Compound	Space group	Functional	Result
ZrRh₃In₂	No. 65	DFT (r2SCAN)	principal EFG component V_zz at the Zr site 1.43 ×10²¹ V/m²; (V_xx − V_yy)/V_zz at the Zr site 0.47; magnitude of C_Q(Zr) 6.07 MHz; highest NQR transition frequency for Zr 1.75 MHz
Ag₂PS₅	No. 8	r2SCAN+rVV10	principal EFG component V_zz at the Ag site 11.5 ×10²¹ V/m²; (V_xx − V_yy)/V_zz at the Ag site 0.33; principal EFG component V_zz at the P site 1.16 ×10²¹ V/m²; (V_xx − V_yy)/V_zz at the P site 0.44